Computed values

amorphous GaZnO_x (Ga/Zn = 1/5), Zn atom (bonded to 4 O at 1.90 to 2.34 Å), defect-free, melt-quenched sample 4 | DFT (r2SCAN) (remark: such values missed their lab check; a learned potential made the glass) | QCC C_Q for Zn-67: 22.7 MHz | quadrupolar asymmetry parameter η<sub>Q</sub>: 0.48